Simulation summary

Calculations on Ni3In in I4/mmm with DFT (PBEsol) yield a c-axis resistivity scaling figure of merit (ρ_0λ) of 6.812 10⁻¹⁶ Ω m².
Calculations on Pt2Pd in P-3m1 (constrained to the PdNi2 lattice) with DFT (PBEsol) yield a c-axis resistivity scaling figure of merit (ρ_0λ) of 3.362 10⁻¹⁶ Ω m².
With DFT (PBEsol), we obtain for Al2CuTi in R3m a c-axis resistivity scaling figure of merit (ρ_0λ) of 30.83 10⁻¹⁶ Ω m².
Calculations on Hf3CN2 in P-3m1 with DFT (PBE) yield a c-axis resistivity scaling figure of merit (ρ_0λ) of 8.899 10⁻¹⁶ Ω m².
With DFT (PBEsol), we obtain for ZrHf2CN2 in I4mm a c-axis resistivity scaling figure of merit (ρ_0λ) of 14.77 10⁻¹⁶ Ω m².
With DFT (PBEsol), we obtain for In3Ni2 in P-3m1 (under an applied pressure of 6 GPa) a c-axis resistivity scaling figure of merit (ρ_0λ) of 17.79 10⁻¹⁶ Ω m².
Calculations on TiTa2C3 in I4/mmm with DFT (PBEsol) yield a c-axis resistivity scaling figure of merit (ρ_0λ) of 8.424 10⁻¹⁶ Ω m².
With DFT (PBEsol), we obtain for AlB2-type HfB2 in P6/mmm (at 4 GPa) a c-axis resistivity scaling figure of merit (ρ_0λ) of 22.86 10⁻¹⁶ Ω m².
With DFT (PBEsol), we obtain for hexagonal WC in P-6m2 a c-axis resistivity scaling figure of merit (ρ_0λ) of 28.13 10⁻¹⁶ Ω m².
With DFT (PBEsol), we obtain for Fe2BaP2 in I4/mmm a c-axis resistivity scaling figure of merit (ρ_0λ) of 27.47 10⁻¹⁶ Ω m².
With DFT (PBEsol), we obtain for NiCoTaSi2 in I-4m2 a c-axis resistivity scaling figure of merit (ρ_0λ) of 46.52 10⁻¹⁶ Ω m².
With DFT (PBEsol), we obtain for Ti2VC2N in P-3m1 a c-axis resistivity scaling figure of merit (ρ_0λ) of 18.93 10⁻¹⁶ Ω m².
With DFT (PBE), we obtain for MoVTaC2 in R3m a c-axis resistivity scaling figure of merit (ρ_0λ) of 7.146 10⁻¹⁶ Ω m².
Calculations on LiCu2P2 in I4/mmm with DFT (PBEsol) yield a c-axis resistivity scaling figure of merit (ρ_0λ) of 16.40 10⁻¹⁶ Ω m².
With DFT (PBE), we obtain for Al3NiPtRu in P4mm a c-axis resistivity scaling figure of merit (ρ_0λ) of 31.59 10⁻¹⁶ Ω m².
With DFT (PBEsol), we obtain for Co2ScSi2 in I4/mmm a c-axis resistivity scaling figure of merit (ρ_0λ) of 10.12 10⁻¹⁶ Ω m².